| Formula | Symmetry | Case | Functional | Remark | Shortest distance from Co to the nearest Co [Å] | Shortest distance from Co to the nearest Si [Å] | Shortest distance from Si to the nearest Si [Å] |
|---|---|---|---|---|---|---|---|
| CoSi | P2<sub>1</sub>3 | Si randomly substituted for Co, c = 12.0/100 per lattice site, or 24% relative to Co sites only | DFT-PBEsol | the lattice partly rebuilt itself on relaxing; a cell changed shape, which a film might not allow; not fully relaxed | 2.44 | 2.09 | 2.27 |